Computed values

crystal & symmetry & system & method & remark & electron effective mass [m_0] \\
\hline
Tl3AsS3 & R3m & - & PBEsol & - & 0.31 \\
HfZrSi2O8 & Amm2 & - & PBE+D3(BJ) & - & 0.39 \\
Cs2TaNbO6 & Fm-3m & - & PBEsol & - & 0.39 \\
Al3PAsSb & P3m1 & at p = 8 GPa & PBE & doubtful: the gap is so narrow that the bands may be inverted & 0.32 \\
InGaSSe & R3m & - & PBE+D3(BJ) & - & 0.12 \\
barium aluminum hafnium oxide (BaAl2HfO6) & R32 & - & r²SCAN & - & 0.59 \\
magnesium chromium oxide (MgCr2O4) & I41/amd & +1% (001) biaxial strain & r²SCAN & - & 0.92 \\
GaB3N2P2 & Pmm2 & at 8 GPa & LDA & - & 0.41 \\